Compound	Symmetry	Theory	Nearest neighbours (Mg–Ir) [Å]	Nearest neighbours (Ti–Rh) [Å]
cubic IrRhTiMg	F-43m, no. 216	r2SCAN meta-GGA	2.66	2.66